First-principles data

| Crystal | Symmetry | Theory | Im ε_inter at ħω = 3 eV | Im ε_inter at ħω = 5 eV |
|---|---|---|---|---|
| ZrZnIn2 | P4/mmm | r²SCAN | 16 | 14 |